crystal, symmetry, system, functional, remark, result
ZrNb5N6, R32, +1.5% biaxial strain in the (10-10) plane, DFT (r2SCAN), -, strain energy per atom 9.575 meV per atom; avg. in-plane stress (+ = tension) 9.332 GPa
monoclinic CdO₃Zn₂, Cm, "under biaxial strain of +3.6% in the (001) plane, other dimensions fixed", PET-OMat-S (machine-learned potential), -, strain energy per atom 25.35 meV per atom; avg. in-plane stress (+ = tension) 7.565 GPa
4H-germanium, -, shear strain of +5.4% between the [1-100] and [11-20] directions, RPBE, -, strain energy per atom 9.918 meV per atom; shear stress component 2.341 GPa
2H-zinc sulfide, -, -3.6% isotropic strain within the (11-20) plane, DFT (PBE), -, strain energy per atom 21.41 meV per atom; avg. in-plane stress (+ = tension) -4.536 GPa
rhombohedral NaNO₃ (sodium nitrate), R32, shear strain of +6.75% between the [1-100] and [0001] directions, DFT (PBE), -, strain energy per atom 1.524 meV per atom; shear stress component 0.524 GPa
monoclinic GeN₄Si₂, Cc, -2.25% isotropic strain within the (001) plane, DFT (PBEsol), -, strain energy per atom 17.05 meV per atom; avg. in-plane stress (+ = tension) -12.08 GPa
orthorhombic ordered Hf₀.₂₅Zr₀.₂₅Ti₀.₅O₂, C222, uniaxial strain ∥ [001]: +2.4%, DFT (PBEsol), -, strain energy per atom 3.081 meV per atom; tension-positive uniaxial stress 3.376 GPa
trigonal CCdSeZr, P3m1, "ε = +2% along [0001], all other strain components zero", SevenNet-l3i5 (machine-learned potential), -, strain energy per atom 1.674 meV per atom; tension-positive uniaxial stress 1.071 GPa
BaSr2Sn3O9, P4/mmm, +0.8% uniaxial strain along [110], PET-OMAD-S (machine-learned potential), -, strain energy per atom 0.595 meV per atom; tension-positive uniaxial stress 1.764 GPa
tetragonal HfSiSe (hafnium silicon selenide), P4/nmm, -1% isotropic strain within the (001) plane, DFT (PBEsol), doubtful, strain energy per atom 2.514 meV per atom
hexagonal Ga₃NO₃, P6₃/m, -1.2% isotropic strain within the (10-10) plane, GFN1-xTB (tight binding), -, strain energy per atom 1.900 meV per atom; avg. in-plane stress (+ = tension) -1.820 GPa
tetragonal ordered Hf₀.₅Ti₀.₅SiO₄, I-4m2, "under biaxial strain of +2.4% in the (001) plane, other dimensions fixed", DFT (PBE), doubtful, strain energy per atom 14.31 meV per atom
orthorhombic CoNiSi₂, Pmc2₁, "under biaxial strain of -2.4% in the (001) plane, other dimensions fixed", PET-OMat-S (machine-learned potential), -, strain energy per atom 17.72 meV per atom; avg. in-plane stress (+ = tension) -10.49 GPa
greenockite (cadmium sulfide), -, uniaxial strain ∥ [11-20]: -1%, PET-MAD-S 1.6 (machine-learned potential), -, strain energy per atom 0.401 meV per atom; tension-positive uniaxial stress -0.482 GPa
monoclinic ZrO2, P21/c, -1.5% biaxial strain in the (001) plane, rigid-ion Morse (force field), -, strain energy per atom 8.997 meV per atom; avg. in-plane stress (+ = tension) -7.909 GPa
monoclinic Co₂Fe, C2/m, -1.5% isotropic strain within the (001) plane, SevenNet-0 (machine-learned potential), -, strain energy per atom 1.392 meV per atom; avg. in-plane stress (+ = tension) -1.426 GPa
cubic NaTaO3, Pm-3m, +1.5% shear strain between [110] and [001], PET-OMAD-S (machine-learned potential), -, strain energy per atom 0.627 meV per atom; shear stress component 1.102 GPa
FeNiBi2, Cmmm, +2.4% uniaxial strain along [100], MACE-MPA-0 (machine-learned potential), -, strain energy per atom 2.136 meV per atom; tension-positive uniaxial stress 1.330 GPa
Nb3ZrCN3, Pm, -2.4% biaxial strain in the (001) plane, CHGNet 0.3.0 (machine-learned potential), -, strain energy per atom 13.24 meV per atom; avg. in-plane stress (+ = tension) -7.864 GPa
Ti4GaAl3, Pmmm, "+1.5% biaxial strain in the (010) plane, other dimensions held", DFT (PBE), doubtful, strain energy per atom 6.120 meV per atom
cubic ordered Ba₀.₇₅Sr₀.₂₅O, Pm-3m, "ε = +4.5% along [001], all other strain components zero", DFT (PBE), doubtful, strain energy per atom 13.00 meV per atom
3C-silicon carbide, -, -1.5% isotropic strain within the (110) plane, DFT (PBEsol), -, strain energy per atom 8.413 meV per atom; avg. in-plane stress (+ = tension) -8.793 GPa
tetragonal B₄CCo₁₀Te, I422, -3% isotropic strain within the (001) plane, DFT (PBE), doubtful, strain energy per atom 20.76 meV per atom
trigonal ordered Cd₀.₂₅Zn₀.₇₅O, P3m1, uniaxial strain ∥ [0001]: +4.5%, DFT (LDA), -, strain energy per atom 11.63 meV per atom; tension-positive uniaxial stress 7.181 GPa
lonsdaleite (C), P63/mmc, -1.5% biaxial strain in the (10-10) plane, non-SCC DFTB (tight binding), -, strain energy per atom 11.27 meV per atom; avg. in-plane stress (+ = tension) -21.89 GPa
trigonal Cd₃S₂Se, P3m1, uniaxial strain ∥ [0001]: -1%, DFT (PBEsol), -, strain energy per atom 0.629 meV per atom; tension-positive uniaxial stress -0.658 GPa
Si2GeO6, C222, +1.6% biaxial strain in the (001) plane, PET-OMat-S (machine-learned potential), -, strain energy per atom 2.833 meV per atom; avg. in-plane stress (+ = tension) 1.903 GPa
trigonal Al₃BGa₅N₁₂Sc₃, P31m, -2% isotropic strain within the (10-10) plane, PET-MAD-S 1.6 (machine-learned potential), -, strain energy per atom 9.794 meV per atom; avg. in-plane stress (+ = tension) -6.917 GPa
IrMoO5, Amm2, "+4.5% biaxial strain in the (001) plane, other dimensions held", MACE-MPA-0 (machine-learned potential), -, strain energy per atom 65.18 meV per atom; avg. in-plane stress (+ = tension) 15.29 GPa
trigonal Si₂Sn₂Sr, P-3m1, uniaxial strain ∥ [0001]: +0.75%, DFT (PBE), -, strain energy per atom 0.185 meV per atom; tension-positive uniaxial stress 0.338 GPa
triclinic SiO₂ (silica), P1, +1% isotropic strain within the (001) plane, DFT (PBEsol), -, strain energy per atom 0.762 meV per atom; avg. in-plane stress (+ = tension) 0.904 GPa
monoclinic TiSiO₄ (titanium orthosilicate), P2, shear strain of +3% between the [100] and [001] directions, rigid-ion Morse (force field), -, strain energy per atom 1.091 meV per atom; shear stress component 0.780 GPa